Calculated properties

At the HSE12s level, MoAs2 (P63/mmc) shows a lowest optical phonon at the zone centre (negative if imaginary) of 65.67 cm⁻¹.
At the DFT (PBEsol) level, zinc-blende BeS (F-43m) (at 1.5 GPa) shows a static dielectric constant of 7.2.
According to revTPSS, Al3CaSr2 (P4/mmm, #123) has a density of states within about 0.2 eV of the Fermi level of 0.572 states/eV per atom.
At the DFT (PBEsol) level, GaPOS3 (P1, #1) shows a computed band gap of 2.82 eV.
According to DFT-LDA, AlGa2InSb4 (I-4, #82) has a hole mass (harmonic mean over directions) of 0.055 m_e.
At the r2SCAN+D3(BJ)-ATM level, YTiBr2Cl4 (P1) shows a volume of 28.8 Å³ per atom.
According to PET-OMAD-S (machine-learned potential), CdPb2Se3 (P-3m1, #164) has an elastic constant C44 of 29.11 GPa, a Poisson's ratio (Hill average) of 0.331, a longitudinal speed of sound in a polycrystal of 3.193 km/s, a transverse speed of sound in a polycrystal of 1.604 km/s and an elastic Debye temperature of 180.2 K.
According to r2SCAN meta-GGA, Sn2CuPd2 (P-3m1, #164) (remark: without LO-TO splitting) has a highest zone-center phonon of 185 cm⁻¹.
According to DFT-LDA, IST (In3SbTe2) (Immm, #71) (pressure: 0.5 GPa) has a density of states within about 0.2 eV of the Fermi level of 0.278 states/eV per atom.
According to HSE06 hybrid DFT, FeRh2Hf (P4/mmm, #123) (remark: not the ground state) has a formation energy of -0.89 eV per atom.
At the revTPSS level, SbB3O6 (C2, #5) (remark: doubtful: it includes the strain energy of another functional's geometry) shows a formation energy of -2.11 eV per atom.
At the r2SCAN+SOC level, Ta2VNb (Fm-3m, #225) (at the lattice parameters of NbVMo2) shows a density of states within about 0.2 eV of the Fermi level of 1.367 states/eV per atom and a mean Fermi velocity of 4.882 10⁵ m/s.